Computed values

At the DFT (PBEsol) level, chalcopyrite AgInS₂ (shear strain of +1.5% between the [100] and [001] directions) (remark: without LO-TO splitting) shows a top zone-centre optical mode of 313 cm^-1. At the HISS level, B2 PdCu [Pm-3m] (-0.5% biaxial strain in the (111) plane) (remark: without LO-TO splitting) shows a top zone-centre optical mode of 216 cm^-1. According to MACE-MPA-0 (machine-learned potential), V₃Al [Pm3̄n] (uniaxial strain ∥ [110]: +1.5%) (remark: doubtful: the cells may differ in a second way, such as a distortion that only some of them made, so their differences needn't come from the stated change; without LO-TO splitting) has a top zone-centre optical mode of 301 cm^-1. According to PET-MAD-S 1.6 (machine-learned potential), Pt2AgAu [P2/m] (+1% biaxial strain in the (001) plane) (remark: without LO-TO splitting) has a top zone-centre optical mode of 191 cm^-1. At the r2SCAN meta-GGA level, Mg₃Zn₂Se₅ [R3̄m] (remark: without LO-TO splitting) shows a top zone-centre optical mode of 329 cm^-1. At the HSE06+D3(BJ) level, InAl3Se4 [P63mc] (remark: without LO-TO splitting) shows a top zone-centre optical mode of 472 cm^-1. According to EAM (force field), Ni [Pm3̄n] (remark: without LO-TO splitting) has a top zone-centre optical mode of 471 cm^-1. At the DFT (PBEsol) level, Zr₃MoPt₂ [P4/mmm] (remark: without LO-TO splitting) shows a top zone-centre optical mode of 222 cm^-1. At the r2SCAN meta-GGA level, Ag₂CuAsTe₄ [I4̄] ((110) in-plane biaxial strain of +2%, no out-of-plane cell relaxation) (remark: without LO-TO splitting) shows a top zone-centre optical mode of 185 cm^-1. At the r2SCAN meta-GGA level, WMo2 [Fmmm] (on the lattice of NbMo2) (remark: without LO-TO splitting) shows a top zone-centre optical mode of 225 cm^-1. At the r2SCAN+D4 level, MgCd₂ZnS₄ [R3m] (remark: without LO-TO splitting) shows a top zone-centre optical mode of 382 cm^-1. According to DFT (PBEsol), Sr₂AlO₄ [I4/mmm] (remark: without LO-TO splitting) has a top zone-centre optical mode of 649 cm^-1. At the SevenNet-l3i5+D3(BJ) (machine-learned potential) level, MgAg2SnSe4 [I-42m] (remark: without LO-TO splitting) shows a top zone-centre optical mode of 278 cm^-1. According to PET-OMAD-S (machine-learned potential), Mg₆Ga₃Si₂Ge [C2] ((001) in-plane biaxial strain of -0.8%) (remark: without LO-TO splitting) has a top zone-centre optical mode of 327 cm^-1. According to PET-OMAD-S+D3(BJ) (machine-learned potential), CSe₂ [Cmce] (at 1.5 gigapascals) (remark: doubtful: it relaxed to a cell whose proportions differ from the given one's by over 8%; without LO-TO splitting) has a top zone-centre optical mode of 1268 cm^-1. At the HSE06 hybrid DFT level, Ta5Mo [P-3m1] (remark: without LO-TO splitting) shows a top zone-centre optical mode of 203 cm^-1.